Calculated properties

## cubic ordered In0.25Al0.75P (P-43m), Ag at the In position, chemically ordered alloy
HSE06 results
closest silver–phosphorus distance, charge state +1: 2.51 Å
off-centre displacement of the Ag atom at charge +1: 0.01 Å
closest silver–phosphorus distance, charge state 0: 2.45 Å
off-centre displacement of the Ag atom at charge 0: 0.08 Å
closest silver–phosphorus distance, charge state -1: 2.47 Å
off-centre displacement of the Ag atom at charge -1: 0.02 Å